DFT results

Compound	Space group	System	Method	Remark	Surface energy [J/m²]
In$_3$NAs$_2$	P3m1, No. 156	(11$\bar{2}$0) surface plane, 8.1-Å-thick slab	r2SCAN+D3(BJ)	doubtful: it includes the strain energy of another functional's geometry	0.48